[r2SCAN ΔSCF] diamond cubic Si (space group No. 227), substitutional Al dopant adjacent to a substitutional As dopant (Al_Si–As_Si), charge 0, atom: Al with 3 Si at 2.41 Å and 1 As at 2.48 Å, part of the defect (remark: such values missed their lab check, which had only other elements; one k-point can split like atoms by about 0.3 eV): Al 2p binding energy minus that of aluminum substituting for silicon in charge state -1 = 0.82 eV, Al 2p BE shift due to initial-state effects, relative to the Al-on-Si defect at q = -1 = 0.78 eV, final-state relaxation contribution to the Al 2p BE shift (reference: Al on the Si sublattice at charge -1) = 0.04 eV
[r2SCAN ΔSCF on HSE06 geometries] amorphous Al₂O₃/amorphous InGaZnO₄ heterostructure, Al atom (bonded to 5 O at 1.79 to 1.93 Å; 5.3 Å into the amorphous Al2O3 from the interface) in a stack (remark: atoms' shifts narrowly missed their lab check; one small model of the interface; the frozen core made Al's shifts 12% off in test molecules): ΔBE(Al 2p) vs. the amorphous Al₂O₃ interior mean = 0.00 eV
[r2SCAN ΔSCF on HSE06 geometries] amorphous Al2O3 on amorphous InGaZn4O7, Al atom (bonded to 5 O at 1.82 to 1.97 Å; 2.6 Å from the defect's centre; 1.9 Å into the amorphous Al2O3 from the interface) at interstitial H (charge +1; 1.1 Å into the amorphous Al2O3 from the interface) in a stack (remark: atoms' shifts narrowly missed their lab check; one small model of the interface; the frozen core made Al's shifts 12% off in test molecules): Al 2p core-electron binding energy shift (ΔCEBE), zeroed at the interior average of the amorphous Al₂O₃ film without the defect = 0.83 eV
[r2SCAN ΔSCF] α-Al₂O₃, Hf dopant on an Al site adjacent to a H interstitial defect (Hf_Al–Hᵢ), charge 0, atom: Al with 1 H at 1.77 Å and 6 O at 1.88 to 2.06 Å, 1.8 Å from the defect (remark: such values missed their lab check, which had only other elements): Al 2p binding energy shift with respect to the pristine bulk = 0.11 eV, Al 2p BE shift due to initial-state effects, relative to the perfect lattice = 0.25 eV, final-state relaxation contribution to the Al 2p BE shift from the perfect-lattice value = -0.14 eV
[PBEsol ΔSCF on r2SCAN geometries] ZnGaInO₄ (space group No. 10), Al dopant on a Zn site adjacent to interstitial O (Al_Zn–Oᵢ), Ga and Zn ordered in rows, charge +1, on the O site with 2 Ga at 1.89 to 1.90 Å and 2 Zn at 1.99 to 2.34 Å, atom: Al with 5 O at 1.81 to 1.91 Å, part of the defect (remark: such values missed their lab check, which had only other elements): Al 2p binding energy minus that of aluminum substituting for gallium in charge state 0 = 0.38 eV
[PBEsol ΔSCF on r2SCAN geometries] ZrHfO₄ (space group No. 7), Al dopant on a Hf site adjacent to a C dopant on an O site (Al_Hf–C_O), polar orthorhombic phase, Hf and Zr in alternate (001) planes, charge +3, on the O site with 2 Hf at 2.04 to 2.13 Å and 1 Zr at 2.17 Å, atom: Al with 4 O at 1.80 to 1.93 Å, 1 C at 1.96 Å, 1 Hf at 2.89 Å and 1 Zr at 2.91 Å, part of the defect (remark: such values missed their lab check, which had only other elements): Al 2p binding energy minus that of aluminum substituting for hafnium in charge state -1 = -0.40 eV
[r2SCAN ΔSCF] amorphous Al₂O₃ sandwiched between Mo(110) electrodes with 6.2 additional O atoms/nm², Al atom (bonded to 4 O at 1.80 to 1.96 Å and 2 Mo at 2.70 to 2.78 Å; 1.6 Å from the defect's centre; 2.4 Å into the amorphous Al2O3 from the electrode's outer plane) at an O vacancy (1.2 Å outside the electrode's outer plane) in a stack (remark: atoms' shifts narrowly missed their lab check; one small model of the interface; the stack has a lower, rebuilt form; the shift's zero is unsure by a few tenths of an eV; the frozen core made Al's shifts 12% off in test molecules): ΔBE(Al 2p) vs. the defect-free a-Al₂O₃ average at 3–5.5 Å from the metal = -1.63 eV
[r2SCAN ΔSCF] amorphous Al2O3 between W(110) electrodes with 6.2 more O per nm², Al atom (bonded to 5 O at 1.82 to 2.02 Å; 4.6 Å into the amorphous Al2O3 from the electrode's outer plane) in a stack (remark: atoms' shifts narrowly missed their lab check; one small model of the interface; the stack has a lower, rebuilt form; the shift's zero is unsure by a few tenths of an eV; the frozen core made Al's shifts 12% off in test molecules): Al 2p CLS vs. mean BE in a-Al₂O₃ at 3–5.5 Å from the metal = 0.56 eV
[HSE06 ΔSCF on r2SCAN geometries] wurtzite AlN, Ga dopant on an Al site (Ga_Al), charge 0, atom: Al with 4 N at 1.88 to 1.90 Å, 3.1 Å from the defect (remark: such values missed their lab check, which had only other elements): Al 2p binding energy shift with respect to the pristine bulk = -0.03 eV
[PBEsol ΔSCF on HSE06 geometries] amorphous ZrO₂/amorphous Al₂O₃ heterostructure, Al atom (bonded to 5 O at 1.82 to 1.97 Å; 1.6 Å from the defect's centre; 0.1 Å into the amorphous ZrO2 from the interface) at an O vacancy (charge +1; spin moment 1 μB; 1.7 Å into the amorphous ZrO2 from the interface) in a stack (remark: atoms' shifts narrowly missed their lab check; one small model of the interface; the mean of any spin-split line; includes a wider rearrangement of the stack; the carrier is trapped on other atoms nearby; the frozen core made Al's shifts 12% off in test molecules): Al 2p core-level shift relative to the same atom in the defect-free structure = -0.11 eV
[r2SCAN ΔSCF] monoclinic HfO2(001) between Ti3AlC(001) electrodes, Al atom (bonded to 8 Ti at 2.65 to 2.84 Å; in the electrode's outer plane) in a stack (remark: atoms' shifts narrowly missed their lab check; one small model of the interface; the stack's own moments are left out; the frozen core made Al's shifts 12% off in test molecules): ΔBE (Al 2p, vs. electrode-interior mean) = -0.51 eV
[PBEsol ΔSCF on HSE06 geometries] Al₂O₃ layer on the (0001) surface of GaN, Al atom (bonded to 3 O at 1.78 to 1.82 Å and 1 Al at 2.58 Å; 1.8 Å from the defect's centre; 1.9 Å into the amorphous Al2O3 from the interface at the Ga face (0001) of GaN) at an O vacancy (charge 0; 2.7 Å into the amorphous Al2O3 from the interface at the Ga face (0001) of GaN) in a stack (remark: atoms' shifts narrowly missed their lab check; one small model of the interface; the glass has partly ordered; the frozen core made Al's shifts 12% off in test molecules): Al 2p core-level shift relative to the same atom in the defect-free structure = -1.03 eV, Al 2p chemical shift due to initial-state effects, relative to the same atom in the defect-free system = -0.50 eV, final-state relaxation contribution to the Al 2p BE shift vs. the same atom with no defect = -0.53 eV
[r2SCAN ΔSCF on HSE06 geometries] Al2O3 on 4H-SiC(0001), Al atom (bonded to 4 O at 1.77 to 1.89 Å; 3.1 Å into the amorphous Al2O3 from the interface at the Si face (0001) of 4H-SiC) in a stack (remark: atoms' shifts narrowly missed their lab check; one small model of the interface; the frozen core made Al's shifts 12% off in test molecules): ΔBE(Al 2p) vs. the amorphous Al₂O₃ interior mean = -0.42 eV
[PBEsol ΔSCF on HSE06 geometries] amorphous Al₂O₃/amorphous Si₃N₄ heterostructure, Al atom (bonded to 4 O at 1.76 to 1.78 Å; 5.1 Å into the amorphous Al2O3 from the interface) in a stack (remark: atoms' shifts narrowly missed their lab check; one small model of the interface; the frozen core made Al's shifts 12% off in test molecules): ΔBE(Al 2p) vs. the amorphous Al₂O₃ interior mean = -0.04 eV, initial-state Al 2p CLS (vs. a-Al₂O₃ interior average) = -0.01 eV, final-state (relaxation) component of the Al 2p chemical shift referenced to the mean peak position inside the amorphous Al₂O₃ = -0.03 eV
[r2SCAN ΔSCF on HSE06 geometries] Al₂O₃ layer on the (0001) surface of Al₀.₂₅Ga₀.₇₅N, Al atom (bonded to 3 O at 1.71 to 2.20 Å and 1 N at 1.90 Å; 2.5 Å from the defect's centre; 1.0 Å into the amorphous Al2O3 from the interface at the N face (000-1) of Al0.25Ga0.75N) at an O vacancy (charge +2; 1.1 Å into the amorphous Al2O3 from the interface at the N face (000-1) of Al0.25Ga0.75N) in a stack (remark: atoms' shifts narrowly missed their lab check; one small model of the interface; the glass has partly ordered; includes a wider rearrangement of the stack; the frozen core made Al's shifts 12% off in test molecules; not converged with the cell's size): Al 2p core-level shift relative to the same atom in the defect-free structure = 1.50 eV
[PBEsol ΔSCF on HSE06 geometries] Al₀.₂₅Ga₀.₇₅N coherently grown on (0001)-oriented GaN, Al atom (bonded to 1 H at 1.77 Å and 4 N at 1.92 to 2.00 Å; bonded to the added H; 4.2 Å into the Al0.25Ga0.75N from the interface at the Ga face (0001) of GaN) at interstitial H (charge -1; 4.8 Å into the Al0.25Ga0.75N from the interface at the Ga face (0001) of GaN) in a stack (remark: atoms' shifts narrowly missed their lab check; one small model of the interface; the alloy is an ordered stand-in; the frozen core made Al's shifts 12% off in test molecules): Al 2p core-level shift relative to the same atom in the defect-free structure = -0.61 eV, Al 2p chemical shift due to initial-state effects, relative to the same atom in the defect-free system = -0.52 eV, final-state relaxation contribution to the Al 2p BE shift vs. the same atom with no defect = -0.09 eV
[HSE06 ΔSCF] Al₂O₃ on the Ga-terminated GaSb(001) surface, Al atom (bonded to 6 O at 1.74 to 2.10 Å; 5.6 Å into the amorphous Al2O3 from the interface) in a stack (remark: atoms' shifts narrowly missed their lab check; one small model of the interface; the frozen core made Al's shifts 12% off in test molecules): ΔBE(Al 2p) vs. the amorphous Al₂O₃ interior mean = 0.29 eV
[r2SCAN ΔSCF on HSE06 geometries] amorphous Al₂O₃/amorphous In₃GaZn₂O₈ heterostructure, Al atom (bonded to 4 O at 1.69 to 1.99 Å; 3.2 Å from the defect's centre; 1.2 Å into the amorphous Al2O3 from the interface) at an O vacancy with added 2 H (charge +4; 0.3 Å into the amorphous In3GaZn2O8 from the interface) in a stack (remark: atoms' shifts narrowly missed their lab check; one small model of the interface; includes a wider rearrangement of the stack; the passivant doesn't stay bonded at the defect; a lower structure may be missing; the frozen core made Al's shifts 12% off in test molecules): Al 2p core-electron binding energy shift (ΔCEBE), zeroed at the interior average of the amorphous Al₂O₃ film without the defect = 1.23 eV
[r2SCAN ΔSCF on HSE06 geometries] Al₂O₃ on the cation-terminated In₀.₅Ga₀.₅As(001) surface, Al atom (bonded to 4 O at 1.79 to 1.84 Å; 2.2 Å from the defect's centre; 4.6 Å into the amorphous Al2O3 from the interface) at an O vacancy (charge +2; 4.5 Å into the amorphous Al2O3 from the interface) in a stack (remark: atoms' shifts narrowly missed their lab check; one small model of the interface; the alloy is an ordered stand-in; the frozen core made Al's shifts 12% off in test molecules): Al 2p core-electron binding energy shift (ΔCEBE), zeroed at the interior average of the amorphous Al₂O₃ film without the defect = 1.44 eV
[r2SCAN ΔSCF on HSE06 geometries] amorphous Al2O3 on amorphous SiO2, Al atom (bonded to 1 H at 1.62 Å and 4 O at 1.74 to 1.94 Å; bonded to the added H; 1.2 Å into the amorphous Al2O3 from the interface) at interstitial H (charge -1; 0.5 Å into the amorphous Al2O3 from the interface) in a stack (remark: atoms' shifts narrowly missed their lab check; one small model of the interface; includes a wider rearrangement of the stack; the frozen core made Al's shifts 12% off in test molecules): Al 2p core-electron binding energy shift (ΔCEBE), zeroed at the interior average of the amorphous Al₂O₃ film without the defect = -0.74 eV
[r2SCAN ΔSCF on HSE06 geometries] amorphous Al2O3 on β-Ga2O3(-201), Al atom (bonded to 5 O at 1.86 to 1.96 Å; 2.5 Å into the amorphous Al2O3 from the interface) in a stack (remark: atoms' shifts narrowly missed their lab check; one small model of the interface; the glass has partly ordered; the frozen core made Al's shifts 12% off in test molecules): ΔBE(Al 2p) vs. the amorphous Al₂O₃ interior mean = 0.45 eV
[HSE06 ΔSCF] SiO2 on the polar faces of Al0.25Ga0.75N, Al atom (bonded to 1 O at 1.75 Å and 3 N at 1.90 to 1.93 Å; 0.8 Å into the Al0.25Ga0.75N from the interface at the metal face (0001) of Al0.25Ga0.75N) in a stack (remark: atoms' shifts narrowly missed their lab check; one small model of the interface; the frozen core made Al's shifts 12% off in test molecules): Al 2p CLS vs. mean BE inside Al₀.₂₅Ga₀.₇₅N = 0.01 eV
[r2SCAN ΔSCF] rhombohedral AlLaO₃ (space group No. 167), missing La atom adjacent to a H interstitial defect (v_La–Hᵢ), charge -2, atom: Al with 6 O at 1.87 to 1.94 Å, 3.2 Å from the defect (remark: such values missed their lab check, which had only other elements): Al 2p binding energy shift with respect to the pristine bulk = -0.23 eV, Al 2p BE shift due to initial-state effects, relative to the perfect lattice = -0.24 eV, final-state relaxation contribution to the Al 2p BE shift from the perfect-lattice value = 0.01 eV
[r2SCAN ΔSCF on HSE06+D3(BJ) geometries] monolayer WSe₂ capped with amorphous Al₂O₃, Al atom (bonded to 4 O at 1.74 to 1.82 Å; 2.2 Å into the amorphous Al2O3 from the interface) in a stack (remark: atoms' shifts narrowly missed their lab check; one small model of the interface; the frozen core made Al's shifts 12% off in test molecules): ΔBE(Al 2p) vs. the amorphous Al₂O₃ interior mean = -0.12 eV